DFT results

| Compound | Space group | Case | Method | Result |
|---|---|---|---|---|
| monoclinic InGaZnO4 | P2/m | In vacancy neighboring an O vacancy, Ga and Zn ordered in rows, charge 0, spin 1/2, on the In site with 6 O at a mean 2.19 Å and the O site with 3 In and 1 Zn at a mean 2.12 Å, about Cs symmetry, nucleus: Ga with 5 O at 1.87 to 2.17 Å, 4.81 Å from the atom with the most spin, mean of 2 alike | PBEsol on HSE06 geometries | nuclear quadrupole coupling constant (NQCC) of gallium-69 7.49 MHz; local spin population from Voronoi analysis 0.000 electrons |
| GaN | - | Mg replacing Ga neighboring a Ga vacancy, charge -1, spin 3/2, about C1 symmetry, nucleus: Ga with 4 N at 1.89 to 1.97 Å, 1.89 Å from the atom with the most spin | hybrid DFT (HSE06) | nuclear quadrupole coupling constant (NQCC) of gallium-69 14.5 MHz; EFG asymmetry parameter η 0.82; local spin population from Voronoi analysis -0.004 electrons; integrated s spin density inside the atomic PAW sphere -0.006 electrons; atomic p spin population ρ_p (PAW sphere) -0.011 electrons; integrated d spin density inside the atomic PAW sphere 0.010 electrons |
| β-Ga2O3 | C2/m | Ga vacancy neighboring interstitial H, charge -1, spin 1/2, on the Ga site with 4 O at a mean 1.84 Å, about Cs symmetry, nucleus: Ga with 4 O at 1.82 to 1.86 Å, 4.27 Å from the atom with the most spin | r2SCAN on HSE06 geometries | nuclear quadrupole coupling constant (NQCC) of gallium-69 15.3 MHz; local spin population from Voronoi analysis 0.000 electrons |